Formula & Symmetry & Case & Theory & Remark & Result \\
\hline
Cu3BiTe4 & No. 42 & - & AM05 & - & density of electronic states g(E) within roughly 0.4 eV on either side of the Fermi level 0.532 states/eV per atom \\
V2Co2RhPt & No. 6 & - & optPBE-vdW & - & density of electronic states g(E) within roughly 0.4 eV on either side of the Fermi level 1.138 states/eV per atom; mixing energy relative to V2Rh3Pt and V2Co3Pt in the Cmmm structure 3.327 meV atom⁻¹ \\
Pt3AgGa2 & No. 123 & (110) slab, slab thickness = 6.1 Å & GGA-PBEsol & - & density of electronic states g(E) within roughly 0.2 eV on either side of the Fermi level 0.346 states/eV per atom \\
TaW3Se6Te2 & P-6m2 & Fe substituting for W (next to 3 Se and 3 Te), 1 in 9 & r2SCAN+rVV10 & doubtful: the cells may be in different spin or electronic states, so their differences needn't come from the stated change & substitutional energy 1.8 eV \\
Rb2KTcO4 & I-4 & - & WC & - & me* 1.59 m₀ \\
Mg2HfPd9 & P4/mmm & neutral Pd vacancy (site 2 of 4), 48-atom cell, from the pure elements & r²SCAN & - & defect formation enthalpy ΔHf 1.3 eV \\
CaInGaF6 & No. 149 & neutral H interstitial, supercell size: 27 atoms & SCAN+rVV10 & - & net magnetic moment of the simulation cell (spin only) 1 μ_B; largest local magnetic moment (spin contribution) 0.378 μ_B \\
MgPdF4 & - & (010)-cut slab, film thickness ca. 13 Å, Miller indices {110} in the underlying tetragonal lattice, Br substitution at the outermost F positions & SG4 & - & calculated band gap 0.0 eV \\
Ta5Cr & No. 12 & (110) slab, slab thickness = 9.1 Å & DFT-LDA & doubtful: it includes the strain energy of another functional's geometry & surface formation energy 3.2 J m-2 \\
AuO & I41/a & (110) surface, 9.6 Å film & WC & - & E_vac − E_CBM 6.3 eV \\
Hf2AgCu & P4mm & (110) surface, 9.4 Å film & GAM & - & calculated band gap 0.0 eV \\
CaV2O6 & C2/m & W substituting for V, 1 in 6 & PBEsol+U & - & net magnetic moment of the simulation cell (spin only) 1.001 μ_B; largest local magnetic moment (spin contribution) 0.517 μ_B \\
Ti5CuAl4 & P4/mmm & (101) surface, 11.1 Å film & GGA-PBEsol & - & mean nearest-neighbour distance 2.700 Å; film thickness (nucleus to nucleus) 10.23 Å; smallest interatomic separation 2.586 Å \\
Zn7Ga3 & No. 2 & - & GGA-PBEsol & - & ΘD (elastic) 206.3 K \\
PdAu2Sn2 & No. 15 & (001) slab, slab thickness = 6.6 Å & PET-OMat-S (machine-learned potential) & - & surface formation energy 0.5 J m-2 \\
Ta4Co5Sb5 & I-4 & - & r²SCAN & - & unit cell dimension a 9.262 Å; c-axis lattice parameter 5.912 Å \\
CaAg2GeS2Se2 & No. 5 & - & r²SCAN & - & hole eff. mass (directional harmonic avg.) 0.382 m₀ \\
Ba3Lu2O6 & No. 139 & - & r²SCAN & - & formation energy -3.3 eV per atom \\
TiTaN & No. 156 & O-for-N substitution, 1 of 9 replaced & GGA-PBEsol & - & density of electronic states g(E) within roughly 0.4 eV on either side of the Fermi level 0.349 states/eV per atom \\
MgSnP2O8 & No. 12 & - & GGA-PBEsol & - & atomic volume 11 A^3/atom \\
Ti4AuC2Sb & No. 187 & - & MVS & - & density of electronic states g(E) within roughly 0.2 eV on either side of the Fermi level 0.594 states/eV per atom \\
Ba7Bi3O2 & No. 139 & W-for-Bi substitution (9-fold site), 1 of 6 replaced & HSE & - & density of electronic states g(E) within roughly 0.4 eV on either side of the Fermi level 0.199 states/eV per atom \\
SnPt3S4Se4 & No. 8 & neutral vacancy on the Se sublattice (site 4 of 4), supercell size: 36 atoms & HSEsol & - & calculated maximum gap around the Fermi energy 0.361 eV; calculated energy gap between occupied and unoccupied states 0.361 eV \\
URhGa & P-62m & neutral U interstitial, 27-atom cell & GGA-PBEsol & - & density of electronic states g(E) within roughly 0.4 eV on either side of the Fermi level 1.643 states/eV per atom; spin polarisation near the Fermi level 26.82 %; net magnetic moment of the simulation cell (spin only) 7.775 μ_B; largest local magnetic moment (spin contribution) 1.400 μ_B \\
Mg3Y2Cu & No. 194 & (10-10) slab, slab thickness = 15.2 Å & r2SCAN+SOC & - & E_vac − EF 3.3 eV \\
SrAg2SeTe & No. 156 & neutral Te on the Se site, 30-atom supercell, referenced to the pure elements & DFT-LDA & doubtful: it includes the strain energy of another functional's geometry & defect formation enthalpy ΔHf 0.3 eV \\
ZrTi3C2Se2 & No. 156 & vanadium-for-Ti substitution (site 3 of 3), x_V = 16.7% & r²SCAN & - & unit cell dimension a 3.317 Å; c-axis lattice parameter 11.77 Å; average nearest-neighbor distance at the 3-coordinate dopant site 2.131 Å; relative change in volume per atom -1.192 % \\
HfPtAl & No. 190 & Sc-for-Hf substitution, 1 of 12 replaced & PET-OMAD-S (machine-learned potential) & - & substitutional energy -0.3 eV \\
Ti2TaW2Mo4 & No. 12 & (001) slab, slab thickness = 20.1 Å & EAM (force field) & - & surface formation energy 1.7 J m-2 \\
Ir2ZnGa & No. 225 & neutral vacancy on the Ir sublattice, supercell size: 32 atoms & GGA-PBEsol & - & density of electronic states g(E) within roughly 0.4 eV on either side of the Fermi level 0.345 states/eV per atom \\
B2 iron monoaluminide & - & Pt-for-Fe substitution, x_Pt = 25% & AM05+SOC & - & magnitude of the largest atomic orbital magnetic moment 0.032 μ_B \\
hexagonal YGaO3 & No. 185 & Sb-for-Ga substitution, 1 of 6 replaced & GGA-PBEsol & - & calculated maximum gap around the Fermi energy 1.919 eV; calculated energy gap between occupied and unoccupied states 1.919 eV \\